Calculated properties

Crystal	Symmetry	Case	Theory	Remark	Result
Zn2GaPN4	I-4	(100) surface, 8.9 Å film	HSE06	-	electron affinity 5.1 eV
rhombohedral Sn₄P₇N	R3, rhombohedral	-	PBEsol	doubtful: the cell and its end members may not have kept one structure	energy of mixing from SnN2 and SnP2 in the Pa-3 structure 49.08 meV/atom
orthorhombic MgGeAsP	I2₁2₁2₁, orthorhombic	-	r2SCAN	-	electron effective mass 0.40 m_e
monoclinic ThZrTiO₆	Cm, monoclinic	-	r2SCAN+rVV10	-	calculated band gap 3.7 eV
rhombohedral ZnAlAsS	R3m, rhombohedral	(112̄0) facet, t_film = 5.9 Å	HSE06	-	ionization potential 6.0 eV
SrCaTi2O6	I-42m	(100) surface, 10.8 Å film	LDA	-	electron affinity 4.1 eV
rhombohedral SrCa₈Pd₆	R3̄, rhombohedral	(112̄0) facet, t_film = 8.6 Å	PET-OMat-S (machine-learned potential)	-	surface energy 0.6 J/m2
tetragonal LaRuGe₃	I4mm, tetragonal	(100) facet, t_film = 8.8 Å	optB88-vdW	doubtful: it includes the strain energy of another functional's geometry	surface energy 1.2 J/m2
monoclinic Cd₄SnSTe₂Se₂	C2/m, monoclinic	-	HSE06	-	calculated band gap 0.0 eV
hexagonal Nb₂BAs	P6₃/mmc, hexagonal	(112̄0) facet, t_film = 5.0 Å	HSE06	-	calculated band gap 0.0 eV
tetragonal La₄Rh	I4₁/amd, tetragonal	Vac_Rh⁰, in the rhodium-rich limit, using a cell of 30 atoms	r2SCAN	-	formation energy 2.5 eV
cubic MoCoSi	F4̄3m, cubic	-	PET-OMat-S (machine-learned potential)	-	shear modulus (Hill average) 66.32 GPa; Young's modulus (Hill average) 176.8 GPa; elastic constant C11 268.3 GPa; elastic constant C12 130.8 GPa; elastic constant C44 64.75 GPa; Poisson's ratio (Hill average) 0.333
orthorhombic PtSi₂	Pnnm, orthorhombic	(110) facet, t_film = 12.3 Å	r2SCAN	-	mean distance to the nearest neighbour 2.402 Å; distance between the film's outermost nuclei 10.66 Å; shortest distance between two atoms 2.331 Å
YNbN2	P63/mmc	Ta substituting for Nb, 1 in 8	AM05	-	density of states within about 0.4 eV of the Fermi level 0.032 states/eV per atom
TaNbSi	Fmmm	Mo substituting for Ta, 1 in 12	HSE06	-	density of states within about 0.4 eV of the Fermi level 0.478 states/eV per atom
tetragonal AgAlSnTe₄	I4̄, tetragonal	Hg_Al, sublattice concentration 1/5	r2SCAN	-	lattice constant a 6.276 Å; lattice constant c 12.03 Å; mean distance from the doped site to its 4 nearest neighbours 2.839 Å; change in volume per atom -0.418 %
rhombohedral Fe₂Ni₅	R3̄m, rhombohedral	-	PBEsol	-	volume 11 Å³/atom
ZrTiGe4	F222	-	PBEsol	-	density of states within about 0.4 eV of the Fermi level 0.364 states/eV per atom
monoclinic ordered ZrSe₀.₇₅Te₁.₂₅	Pm, monoclinic	-	r2SCAN+D3(BJ)	-	density of states within about 0.4 eV of the Fermi level 0.211 states/eV per atom
ZrTaSi	-	slab model of the (001) surface, ~7 Å thick, indexed on the ordered crystal's axes, outermost Zr replaced by Nb	PBEsol	-	mean distance to the nearest neighbour 2.702 Å; height between the outermost atoms 4.452 Å; distance from a replaced site to the nearest atom of the rest of the film 2.705 Å
tetragonal SrPdAuSi₂	I4̄m2, tetragonal	(100) facet, t_film = 6.5 Å	GAM	-	work function 3.8 eV
monoclinic HfZr₃S₆Se₂	P2/m, monoclinic	Ta_Zr (site 3 of 3), sublattice concentration 1/6	HSE06+D3(BJ)	doubtful: it includes the strain energy of another functional's geometry	substitution energy 2.3 eV
rhombohedral CdBi₂PbO₆	R3, rhombohedral	F_O (site 1 of 2), sublattice concentration 1/24	PBEsol	-	substitution energy -1.1 eV
hexagonal Co₁₂Ni₃Pd	P6̄m2, hexagonal	-	EAM (force field)	-	elastic constant C44 59.22 GPa; highest zone-centre vibration of the computed cell 313.4 cm⁻¹; energy of mixing from Co3Ni and Co3Pd in the P-6m2 structure 3.611 meV/atom; Poisson's ratio (Hill average) 0.343; longitudinal speed of sound in a polycrystal 5.449 km/s; transverse speed of sound in a polycrystal 2.666 km/s